Simulation summary

- Cr2UO6 (P-31m): r²SCAN+U hole mass (in the ab plane) 6.2 m_e, hole mass (along c) 3.8 m_e
- BaYAuS3 (Cmcm): r2SCAN meta-GGA hole mass (along a) 0.52 m_e, hole mass (along c) 1.3 m_e, hole mass (along b) 2.8 m_e
- Sr2Al2GeO7 (P21): r2SCAN meta-GGA hole mass (at 7° from a) 4.2 m_e, hole mass (along b) 6.5 m_e, hole mass (at 7° from the normal to the ab plane) 37 m_e
- YNb3Se6 (P63/mcm): r2SCAN meta-GGA hole mass (in the ab plane) 0.64 m_e, hole mass (along c) 0.47 m_e
- nickel dioxide (P63/mmc): r²SCAN+U+rVV10 hole mass (in the ab plane) 2.2 m_e, hole mass (along c) 2.0 m_e
- Ti7Sn3O20 (Cmmm): r2SCAN meta-GGA hole mass (along a) 1.6 m_e, hole mass (along b) 1.6 m_e, hole mass (along c) 3.7 m_e
- AgAsO2 (C2): r2SCAN meta-GGA hole mass (at 5° from a) 1.1 m_e, hole mass (along b) 1.7 m_e, hole mass (at 5° from the normal to the ab plane) 7.3 m_e
- TlNiRuCl6 (P312): r²SCAN+U+rVV10 hole mass (in the ab plane) 9.4 m_e, hole mass (along c) 9.7 m_e
- Li4YNp3Se8 (R-3m): r2SCAN meta-GGA hole mass (in the ab plane) 1.0 m_e, hole mass (along c) 14 m_e
- lithium europium tetraphosphate (C2/c): r2SCAN meta-GGA hole mass (at 4° from c) 21 m_e, hole mass (along b) 43 m_e
- Na2Sc3Cl8 (Cm): r2SCAN meta-GGA hole mass (along b) 3.1 m_e
- Rb2BeGeSe4 (Fddd): r²SCAN+rVV10 hole mass (along a) 1.0 m_e, hole mass (along b) 1.1 m_e, hole mass (along c) 11 m_e
- BaSb(PO4)2 (P-3): r2SCAN meta-GGA hole mass (in the ab plane) 25 m_e
- CoTeCl (C2/m): r²SCAN+rVV10 hole mass (at 19° from [10−1]) 2.3 m_e, hole mass (along b) 3.1 m_e, hole mass (at 22° from [101]) 7.8 m_e
- Cs2HgBr4 (Pnma): r²SCAN+rVV10 hole mass (along b) 0.47 m_e, hole mass (along c) 12 m_e, hole mass (along a) 13 m_e
- MnSnTeO6 (P-31c): r²SCAN+U hole mass (in the ab plane) 14 m_e, hole mass (along c) 24 m_e